Calculated properties

Task: estimate the MACE-MPA-0 (machine-learned potential) result for tetragonal SrPbZrTiO$_{6}$ (I$\bar{4}$, tetragonal) (remark: doubtful: the cell and its end members may not have kept one structure).
Answer: energy relative to the composition-weighted average of Sr$_{2}$ZrTiO$_{6}$ and Pb$_{2}$ZrTiO$_{6}$ in their I4/m forms -5.770 meV/atom